First-principles data

formula & symmetry & case & functional & remark & result \\
\hline
a Ge dangling bond (backed by three Ge) near the interface of SiO2 on Ge(001) & - & 1.1 Å into the Ge from interface 2, total charge 0, reaction: Ge• + HF → Ge-F + H & LC-ωPBE & one path at one site in one model; a route with other bond changes is lower; not checked against measurements & energy of the transition state with respect to the neutral dangling bond plus free HF 2.10 eV \\
fluorinated m-ZrO$_2$(-111) with 18.0 F/nm² & - & reaction Zr(CH3CN)* + 4 F* → Zr vacancy + ZrF4(CH3CN)(g) at a top Zr atom (originally bonded to 6 F; already out on the surface, 6.4 Å from its lattice site), surface: rebuilt, cell area: 1.33 nm² & HSE06-D3(BJ)//r2SCAN+rVV10 & not checked against measurements; includes a rearrangement of the surface; the surface has many rebuilt forms, and lower ones may exist; the surface is metastable, as it has a lower form & etch product desorption energy 3.13 eV \\
adsorbate-free Ti (0001) facet & - & C atom (in C3H7Si; bonded to 2 H and Si, and to 3 Ti of the surface; one of 2 alike) of reacted SiMe3Cl (split into C3H7Si (on Ti), 2 × H (on Ti) and Cl (on Ti)), surface coverage 0.84 nm⁻² & r2SCAN ΔSCF on r2SCAN+rVV10 geometries & not checked against measurements; other products may be lower & work-function-corrected C 1s BE shift (adsorbate-free surface Φ added) relative to C bonded to 3 H and Si in gas-phase TMSCl -2.05 eV; initial-state part of the C 1s shift (relative to C bonded to 3 H and Si in gaseous SiMe3Cl, after adding the adsorbate-free surface's work function) 1.60 eV; final-state (screening) part of the C 1s shift (relative to C bonded to 3 H and Si in gaseous SiMe3Cl, after adding the adsorbate-free surface's work function) -3.65 eV \\
monoclinic hafnium oxide & P2$_1$/c & $\mathrm{Sr_{Hf}}$–$\mathrm{Zr_{Hf}}$ complex, charge -2, atom: O with 1 Zr at 1.94 Å, 1 Hf at 2.04 Å and 1 Sr at 2.29 Å, 1.9 Å from the defect & HSE06 ΔSCF on r2SCAN geometries & such values missed their lab check & O 1s XPS chemical shift vs. the equivalent site in the defect-free crystal -1.04 eV; ΔE$_B$(O 1s) relative to the perfect-crystal O site average -1.30 eV \\
SiH$_2$I on Si-terminated tetragonal MoSi$_2$(112) with 1.8 C$_6$H$_6$ nm⁻² preadsorbed & - & supercell area of 1.65 nm² & rev-vdW-DF2 & this method missed its lab check on clean surfaces; the clean surface's cell may differ in width & coverage-induced change in adsorption energy from the clean surface (positive if weaker) 0.01 eV \\
GeSe (amorphous) & - & reaction Ge-Se + HF → Ge-F + H-Se of one molecule with one Ge-Se bond, one typical 2.37 Å bond, attacked Ge coordination: 2 Se + 2 Ge, leaving Se coordination: 2 Ge, angle at leaving Se: 107° & r2SCAN+rVV10 & a learned potential made the glass & calculated E$_g$(Γ) before the molecule arrives 0.90 eV; calculated band gap E$_g$ of the simulation cell (Γ point, pre-reactive complex) 0.95 eV; calculated supercell bandgap at the Γ point in the transition state 0.87 eV; calculated Γ-point electronic gap of the cell in the reaction's final state 0.86 eV \\
one adsorbed bismuth atom at a step with a triangular microfacet (B type) on the (111) surface of copper & - & - & transition-state theory on r2SCAN+rVV10 & this method missed its lab check on barriers; the prefactor is assumed, and may be tenfold off; only a scale, as the barrier is under 3 kT & interlayer mass-transport rate per path, exchange mechanism, downward, at 25 °C 1.4e+11 s⁻¹; interlayer mass-transport rate per path, exchange mechanism, downward, at 100 °C 2.1e+11 s⁻¹; interlayer mass-transport rate per path, exchange mechanism, downward, at 250 °C 3.3e+11 s⁻¹; interlayer mass-transport rate per path, exchange mechanism, downward, at 400 °C 4.2e+11 s⁻¹ \\
wet-chemical step in which aqueous HF$_2$⁻ breaks the Si-Cl bond on post-halogen-etch silicon (modeled as the cluster Si(SiH$_3$)$_3$-Cl) & - & 3 additional explicit water molecules, 1 M etchant, associative mechanism & PBE0-D3(BJ)/SMD//B3LYP-D4 & this method missed its lab check; the change with temperature is unreliable & log₁₀(k$_{TST}$/s⁻¹) per bond (80 °C, [etchant] = 1 M) 6.7 \\
HfF$_4$(100) with an extra HfF$_4$ formula unit & - & reaction HfI* + F* + HI(g) → HfI2* + HF(g) at the added Hf atom (originally bonded to 6 F), 1.52 nm² supercell & RPBE//r2SCAN+rVV10 & not checked against measurements & reaction energy ΔE for taking up the ligand 0.55 eV \\
GaN (gallium nitride) & - & $\mathrm{Be_{Ga}}$–$\mathrm{Mn_{Ga}}$ complex, charge +1, spin 1, about Cs symmetry, nucleus: Ga with 4 N at 1.93 to 2.02 Å, 3.2 Å from the atom with the most spin, mean of 2 alike & PBEsol on HSE06 geometries & - & ⁶⁹Ga quadrupole coupling constant 21.7 MHz; net spin within the atom's Voronoi cell 0.009 electrons \\
rutile germanium dioxide & P4$_2$/mnm & $\mathrm{Zn_{Ge}}$, charge -1, spin 1/2, about D2h symmetry, nucleus: Zn with 6 O at 1.95 to 2.02 Å, part of the defect and with the most spin & PBEsol on HSE06 geometries & not a gapped ground state in this method; the isotropic part lacks core polarization & isotropic hyperfine coupling constant of ⁶⁷Zn -22.6 MHz; ⁶⁷Zn anisotropic hyperfine constant b (A∥ = a + 2b) -18.9 MHz \\
bare (0001)-oriented Ru & - & band of the Zn-C stretch of CH2 bonded to C and Zn (one mode per cell) at the reacting site before the step ZnEt* → Zn* + Et* (earlier: ZnEt2 dissociates at its bond to Et), 1.0 nm² surface cell & GGA-PBEsol & not checked against measurements & I$_{IR}$ per cell (E ⊥ surface) 4.2 km/mol \\
SnHCl$_3$ + BH$_3$ → SnH$_2$Cl$_2$ + BH$_2$Cl (gas-phase ligand exchange) & - & - & transition-state theory with Eckart tunneling on ωB97M-V//ωB97X-D3(BJ) & not checked against measurements; overstated, as the saddle lies below the reactants & log10 P$_{rxn}$ (per collision, T = 100 °C, high-pressure limit) -5.1; log10 P$_{rxn}$ (per collision, T = 200 °C, high-pressure limit) -4.9; log10 P$_{rxn}$ (per collision, T = 300 °C, high-pressure limit) -4.7; log10 P$_{rxn}$ (per collision, T = 400 °C, high-pressure limit) -4.6 \\
NbN & P-6m2 & dissolved Mn, rich limits set by the pure elements or spontaneous vacancies, ignoring other compounds & optB86b-vdW on r2SCAN geometries & the same calculation in r2SCAN missed its lab check; this route is in doubt & equilibrium activation energy for diffusion by the N vacancy mechanism, relative to its most stable site (Nb-rich limit) 6.72 eV; N-rich equilibrium activation enthalpy of diffusion via V_N, with its most stable site as the zero of energy 14.74 eV \\
amorphous indium-gallium oxide (1:1 In:Ga) & - & O atom (neighbours Ga at 1.87 Å (which has 4 O), Ga at 1.92 Å (5 O), Ga at 2.01 Å (5 O)), pristine structure from quench run 7 & r2SCAN ΔSCF & not checked against measurements; a learned potential made the glass & O 1s chemical shift in binding energy, referenced to the average of all O sites in the defect-free film 0.47 eV \\
antipolar orthorhombic Pbca ZrO$_2$ with a thulium cation fraction of 12.5% and a compensating oxygen-vacancy concentration of 3.12% of O sites & - & stress-free, Zr$_{28}$Tm$_4$O$_{62}$ SQS supercell, one configuration & GGA-PBEsol & not checked against measurements & ΔE vs. Pca2_1 -9.8 meV per formula unit \\